Computed values

W2IrPt (Pmm2) was studied in r2SCAN meta-GGA, where its density of states N(E) averaged over approximately EF ± 0.2 eV equals 0.451 states/eV per atom and its Fermi velocity averaged over the Fermi surface equals 5.637 10⁵ m/s.
Within DFT (PBE), AgZr2 (I4/mmm, tetragonal) is found to have a density of states N(E) averaged over approximately EF ± 0.2 eV of 0.641 states/eV per atom.
Within DFT (PBE), IrPtSi2 (P2_1/m, monoclinic) (+1.5% biaxial strain parallel to (010)) is found to have a density of states N(E) averaged over approximately EF ± 0.2 eV of 0.154 states/eV per atom.
Within DFT-LDA, Au2CoAl (P3m1, trigonal) (at a pressure of 2.5 GPa) is found to have a density of states N(E) averaged over approximately EF ± 0.2 eV of 0.694 states/eV per atom, a Fermi velocity averaged over the Fermi surface of 3.704 10⁵ m/s, a degree of spin polarisation around EF of -25.50 % and a largest local spin magnetic moment μ_spin of 0.866 μB.